Calculated properties

amorphous SiO<sub>2</sub> with 4.1 Si-CH<sub>3</sub> per nm², one impact of a neutral 25 eV Kr atom, perpendicular incidence, aimed 0.1 Å off the highest Si atom, path 1.28 Å from H (1.7 Å above the top) and 1.40 Å from C (0.8 Å above the top), substrate at 0 K, depths from the host's highest atom, positive downward, negative above by r2SCAN molecular dynamics (remark: the total energy wasn't well conserved; one trajectory, not a mean; a learned potential made the glass) → kinetic energy of the slab (at 1.3 fs) 0.00 eV, kinetic energy of the slab (at 10.3 fs) 0.00 eV, kinetic energy of the slab (at 19.3 fs) 0.10 eV, kinetic energy of the slab (at 28.3 fs) 1.01 eV, kinetic energy of the slab (at 37.3 fs) 2.73 eV, kinetic energy of the slab (at 47.8 fs) 4.93 eV
GaAl3P4 in P-43m, As on Ga's site, an ordered alloy by DD-RSH-CAM → transition level above valence band (+2/+1) 1.04 eV, transition level below conduction band (+2/+1) 1.42 eV, transition level above valence band (+1/0) 1.48 eV, transition level below conduction band (+1/0) 0.98 eV